- Au2 Li1 Mg4 Pd1 (R-3m): r2SCAN C_abs/V of a small sphere in water (400–700 nm) 22 μm²/μm³, C_abs/V of a small sphere in water (700–1350 nm) 2.3 μm²/μm³
- Ba1 O3 Ti1 (P21/m): HSE06 calculated minimum direct band gap 5.41 eV, calculated band gap including spin-orbit coupling 5.27 eV; vs experiment: Ba1 O3 Ti1 (P4mm): smallest direct gap 3.05 eV (298 K, optical absorption); Ba1 O3 Ti1 (tetragonal, P4mm): band gap 3.3 eV
- Ge1 I6 Np1 (C2/m): r2SCAN+rVV10 hole effective mass at 6° from [101] 0.38 m0, hole effective mass at 6° from [10−1] 2.0 m0, hole eff. mass (b direction) 2.6 m0
- Mn1 Sc1 Zr2 (I4/mmm): r2SCAN avg. Bader vol. (Sc) 13.9 Å³, avg. Bader vol. (Zr) 23.3 Å³, avg. Bader vol. (Mn) 24.9 Å³